Simulation summary

Q: What does RS-DDH give for S3 Se4 Te1 Zn8 in Pm, monoclinic?
A: The calculated widest gap in the density of states around EF is 2.002 eV and the calculated electronic gap between occupied and empty levels is 2.002 eV.

Q: What does PET-OMat-S (machine-learned potential) give for Au4 Bi3 Sn2 in C2/m, monoclinic (remark: doubtful: it relaxed to a cell whose proportions differ from the given one's by over 8%)?
A: The formation energy per atom is -0.06 eV per atom.

Q: What does r²SCAN give for the Ca1 Hf1 Ni2(110) surface in P4/mmm, tetragonal (t_film = 6.8 Å)?
A: The work function φ is 3.25 eV.

Task: estimate the EAM (force field) result for the (10-10) surface of Ti2PtAl3 in P63/mmc (8.9 Å film).
Answer: surface energy γ 1.04 J/m²